DFT results

1. oxygen occupying an arsenic lattice site near the interface of Al2O3 on As-terminated In0.5Ga0.5As(001), at 7.3 Å into In0.5Ga0.5As off interface 1, the As-terminated In0.5Ga0.5As (001) upper face bordering Al2O3, with bonds to 2 Ga and 2 In: HSE06 hybrid DFT (remark: one site in one model; this method missed its lab check) isotropic Ga-69 hyperfine coupling constant of the atom with the largest spin density, charge state 0 1452.8 MHz
2. vacant N site near the boundary between HfO2 and GaN(0001), 3.5 Å into GaN from interface 2, N-face GaN (000-1) / HfO2, 4-fold Ga coordination: HSE06 hybrid DFT (remark: one site in one model; this method missed its lab check) isotropic Ga-69 hyperfine coupling constant of the atom with the largest spin density, charge state +2 178.3 MHz
3. a P vacancy near the interface of pseudomorphic In0.5Ga0.5P on GaAs(001), 3.5 Å into the In0.5Ga0.5P from interface 1, at a site bonded to 2 Ga + 2 In: HSE06 hybrid DFT (remark: one site in one model; this method missed its lab check) isotropic Ga-69 hyperfine coupling constant of the atom with the largest spin density, charge state 0 2027.2 MHz